formula & space group & case & method & remark & result \\
\hline
IrIn & C2/m & - & r²SCAN & - & minimum interatomic distance 2.675 Å \\
PbCd$_2$Se$_3$(010) surface & C2/c & 12.3 Å film & r²SCAN & - & ionization potential 4.98 eV \\
Hf3RuCu2 & P4/mmm & neutral Ru-on-Cu antisite, 24-atom cell, from the pure elements & GGA-PBEsol & - & ΔE$_f$ -1.40 eV \\
La$_2$RhPtP$_2$(11$\bar{2}$0) surface & P$\bar{6}$m2 & 6.2 Å film & r²SCAN+D3(BJ) & - & DOS within ~0.2 eV of E$_F$ 0.701 states/eV per atom \\
MgPtAgGa(110) surface & F$\bar{4}$3m & 6.7 Å film & PET-OMAD-S (machine-learned potential) & - & surface energy per unit area 0.89 J/m2 \\
Ca$_5$Bi$_3$O$_{12}$ & P$\bar{6}$2m & neutral vacancy on the O sublattice (5-fold site), 40-atom cell, from the pure elements & r²SCAN & - & ΔE$_f$ 1.92 eV \\
Nb$_2$CP MAX phase & - & - & GGA-PBEsol & - & DOS within ~0.2 eV of E$_F$ 0.327 states/eV per atom \\
Cd$_2$SiF$_8$ & C2/m & - & PET-MAD-S 1.6+D3(BJ) (machine-learned potential) & - & elastic Debye temperature θ$_D$ 282.2 K \\
MgIn$_9$Ga$_2$ & P4/mmm & Zn substituting for Ga, 1 in 4 & r²SCAN & - & DOS within ~0.4 eV of E$_F$ 0.392 states/eV per atom \\
full-Heusler ScPd$_2$Pb & - & neutral antisite Pb on the Sc sublattice, 32-atom cell, from the pure elements & rMS-RPBEl & doubtful: it includes the strain energy of another functional's geometry & ΔE$_f$ 2.50 eV \\
MoPt$_2$Si$_3$ & Pmc2$_1$ & - & r²SCAN+SOC & - & DOS within ~0.4 eV of E$_F$ 0.199 states/eV per atom \\
Mg4Sc3Ag & P4/mmm & Ti substituting for Sc (14-fold site), 1 in 12 & AM05 & - & DOS within ~0.4 eV of E$_F$ 0.887 states/eV per atom; degree of spin polarisation around E$_F$ -0.59 %; total magnetization of the cell 0.354 μ_B; largest local magnetic moment (spin contribution) 0.909 μ_B \\
CsCuF$_3$(101) surface & P4/mbm & 8.4 Å film & r²SCAN & - & largest local magnetic moment (spin contribution) 0.770 μ_B \\
K$_2$HfH$_6$ & P$\bar{6}$2m & Na substituting for K, 1 in 12 & GGA-PBEsol & - & substitution energy 0.24 eV \\
silica & Ibam & Cd substituting for Si (site 2 of 2), 8.33% Cd & r²SCAN & - & reflectivity at 589 nm 3.037 %; refractive index at 589 nm 1.394; extinction coefficient k at 589 nm 0.140; refractive index at 193 nm 1.674; extinction coefficient k at 193 nm 0.089 \\
Ba$_6$HfO$_8$ & Fm$\bar{3}$m & - & r²SCAN & - & formation energy -3.06 eV atom⁻¹ \\
CsK2PdF5 & P4/mbm & neutral Cs-on-K antisite, 36-atom cell & r²SCAN-L & - & calculated largest E$_g$ near the Fermi energy 2.440 eV; calculated HOMO-LUMO gap 2.440 eV \\
RhNi$_4$(110) surface & I4/mmm & 5.4 Å film & GGA-PBEsol & - & magnetic moment 0.67 μB/atom \\
CrMoC & Ima2 & - & GGA-PBEsol & - & formation energy 0.11 eV atom⁻¹ \\
Ti$_4$Nb$_3$ & I4/mmm & - & GGA-PBEsol & - & formation energy 0.04 eV atom⁻¹ \\
VPd6Cu5 & Cmmm & (010) surface, 17.5 Å film & r²SCAN & - & mean nearest-neighbour distance 2.578 Å; film thickness t from the outermost nuclear positions 15.76 Å; minimum interatomic distance 2.524 Å \\
NbCu$_2$(11$\bar{2}$0) surface & P6/mmm & 10.6 Å film & r²SCAN+SOC & - & E$_{vac}$ − E$_F$ 4.78 eV \\
iridium oxide & Pa$\bar{3}$ & - & r²SCAN+D3(BJ)-ATM & - & DOS within ~0.4 eV of E$_F$ 0.611 states/eV per atom \\
Sc$_4$AgIn$_2$Ga & R$\bar{3}$m & - & r²SCAN & - & cell length a 4.912 Å; c 24.06 Å; crystal density 5.817 g/cc; mean nearest-neighbour distance 2.970 Å; minimum interatomic distance 2.943 Å \\
Zr$_4$TiZn(010) surface & Cmmm & 12.9 Å film & HISS & - & calculated bandgap 0.00 eV \\
TaIr$_4$Al$_5$(101) surface & P4/mmm & 8.7 Å film & r²SCAN & - & DOS within ~0.2 eV of E$_F$ 0.391 states/eV per atom \\
Sr$_2$AlGeP(010) surface & P2$_1$/m & 4.2 Å film & r²SCAN & - & calculated direct band gap 0.725 eV \\
CdCrF$_6$ & R$\bar{3}$ & Bi substituting for Cd, 1 in 4 & mTASK & - & total magnetization of the cell 9 μ_B; largest local magnetic moment (spin contribution) 2.501 μ_B \\
Mg$_3$Au$_2$Zn & P4/mmm & - & LDA & - & DOS within ~0.2 eV of E$_F$ 0.272 states/eV per atom \\
La3Cu & Pnma & - & BEEF-vdW & doubtful: it includes the strain energy of another functional's geometry & formation energy -0.08 eV atom⁻¹ \\
LaZn$_2$GeC & Cmcm & - & GGA-PBEsol & - & formation energy -0.10 eV atom⁻¹ \\
TiNi$_2$SiGe & Fmm2 & - & MS-PBEl & - & DOS within ~0.4 eV of E$_F$ 0.690 states/eV per atom \\